Simulation summary

With r²SCAN, we obtain for the hafnium titanium silicide HfTiSi2 (Pmc2_1, no. 26) a density of states within about 0.2 eV of the Fermi level of 0.249 states/eV per atom.

Calculations on the zirconium bromide ZrBr4 (P2/c, no. 13) with rev-vdW-DF2 yield a calculated smallest direct gap of 2.733 eV.

With GGA-PBE, we obtain for the hafnium titanium nitride HfTiN2 (P-6m2, no. 187) (remark: doubtful: it includes the strain energy of another functional's geometry) a formation energy of -1.57 eV per atom.

With GGA-PBE, we obtain for the platinum palladium germanide PtPd3Ge4 (Pm, no. 6) a volume of 16.9 Å³ per atom.

With HSE06@PBE, we obtain for Ga3AlP3As (Cm, no. 8) (-1.5% uniaxial strain parallel to [010]) a calculated band gap of 1.94 eV.

Calculations on NiAg (P63/mmc) with GGA-PBEsol yield a mean Fermi velocity of 2.984 10⁵ m/s and a largest spin moment on one atom of 0.222 μB.

With GGA-PBE, we obtain for AgLiTa2O6 (Cmmm) (at 12 GPa) a lattice constant a of 7.581 Å, a lattice constant b of 7.636 Å, a lattice constant c of 3.919 Å, a density of 8.384 g/cm³, a mean distance to the nearest neighbour of 2.052 Å and a shortest distance from Ag to its first shell of neighbours of 2.412 Å.

Calculations on monoclinic Cu2SnS3 (-2.4% (001) biaxial strain) with r²SCAN yield a longest distance from Cu to its first shell of neighbours of 2.300 Å and a strain normal to the (001) plane of 1.892 %.

Calculations on GeSi3O8 (Immm, no. 71) with PBE0@PBE yield a calculated smallest direct gap of 6.666 eV.

Calculations on hexagonal CdTe (P6_3mc, no. 186) (-1% uniaxial strain parallel to [1-100]) with GGA-PBEsol yield a mean transverse strain of 0.336 %.

With DFT-LDA, we obtain for the vanadium tantalum oxide VTaO4 (I-4m2, no. 119) (without spin polarization) a density of states within about 0.4 eV of the Fermi level of 0.493 states/eV per atom.

Calculations on InGa4 (P4/nbm) with MACE-MPA-0 (machine-learned potential) (remark: doubtful: it relaxed to a cell whose proportions differ from the given one's by over 8%) yield a formation energy of 0.03 eV per atom.

Calculations on AlB2P2Sb (P3m1, no. 156) (in the unit cell of AlB2P2As) with MACE-MPA-0 (machine-learned potential) yield an elastic constant C44 of 31.35 GPa, a Poisson's ratio (Hill average) of 0.408, a longitudinal speed of sound in a polycrystal of 7.183 km/s, a transverse speed of sound in a polycrystal of 2.826 km/s and an elastic Debye temperature of 386.2 K.

Calculations on GeSi3 (P3m1, no. 156) (-1% (10-10) biaxial strain) with GFN1-xTB (tight binding) yield a volume of 22.3 Å³ per atom.

With r²SCAN, we obtain for In6PAs5 (Pm, no. 6) (+4.5% [001]/[100] shear strain) (remark: doubtful: the gap is so narrow that the bands may be crossed or inverted) a calculated smallest direct gap of 0.129 eV.

Calculations on the palladium cobalt silicide PdCoSi2 (P2_1/m, no. 11) (+1.5% uniaxial strain parallel to [100]) with GGA-PBE yield a volume of 13.4 Å³ per atom.